Calculated properties

According to OFR2, HfTi$_{2}$GeO$_{8}$ (C2/m) has a volume per atom of 10.6 A^3/atom. According to SevenNet-l3i5 (machine-learned potential), Al$_{5}$NAs$_{3}$Sb (Cm) has a volume per atom of 21.4 A^3/atom. According to DFT (LDA), ZrAgAl (I4mm) has a volume per atom of 17.2 A^3/atom. At the DFT-r2SCAN level, tetragonal Mn$_{3}$Ga shows a volume per atom of 13.3 A^3/atom.